DFT results

Crystal & Symmetry & System & Functional & Result \\
\hline
Nb3Au2 & I4/mmm & +1% biaxial strain in the (001) plane, other dimensions held & r2SCAN meta-GGA & electronic density of states near the Fermi level (within about 0.2 eV) 0.654 states/eV per atom; E(ε) − E(0) 4.119 meV/atom; average in-plane normal stress (+ tensile, − compressive) 3.983 GPa \\
trigonal CuAu$_2$In$_2$ & P-3m1, No. 164 & - & DFT-LDA & electronic density of states near the Fermi level (within about 0.2 eV) 0.232 states/eV per atom \\
hexagonal NbMo$_2$Se$_4$Te$_2$ & P-6m2, No. 187 & -0.8% uniaxial strain parallel to [11-20] & TM & electronic density of states near the Fermi level (within about 0.2 eV) 0.384 states/eV per atom; spin polarization near E$_F$ -5.28 %; highest spin moment of any atom 0.277 μ_B \\
tetragonal Ta$_2$Ru$_5$Co & P4/mmm, No. 123 & (100) in-plane biaxial strain of +3%, no out-of-plane cell relaxation & r2SCAN meta-GGA & electronic density of states near the Fermi level (within about 0.2 eV) 1.180 states/eV per atom; E(ε) − E(0) 46.22 meV/atom; average in-plane normal stress (+ tensile, − compressive) 16.39 GPa \\
orthorhombic Zr$_2$Cu$_3$AgSn$_4$ & C222, No. 21 & - & r2SCAN meta-GGA & electronic density of states near the Fermi level (within about 0.2 eV) 0.409 states/eV per atom \\
rhombohedral BaNiCu$_2$ & R3m, No. 160 & - & HSE06 hybrid DFT & electronic density of states near the Fermi level (within about 0.2 eV) 0.375 states/eV per atom; ⟨v$_F$⟩ 6.975 10⁵ m/s \\
tetragonal Cr$_2$Ru$_3$Sn & P4/mmm, No. 123 & - & BEEF-vdW & electronic density of states near the Fermi level (within about 0.2 eV) 1.040 states/eV per atom; spin polarization near E$_F$ 46.17 %; highest spin moment of any atom 1.568 μ_B; MAE (positive for easy axis) 0.050 meV/atom; magnetocrystalline anisotropy energy per unit volume (positive values favor an easy axis) 0.574 MJ/m³; orbital magnetic moment of the most magnetic element 0.018 μ_B \\
monoclinic FePt$_2$Pd$_6$ & C2/m, No. 12 & - & r2SCAN meta-GGA & electronic density of states near the Fermi level (within about 0.2 eV) 0.894 states/eV per atom; spin polarization near E$_F$ -24.04 %; highest spin moment of any atom 3.610 μ_B \\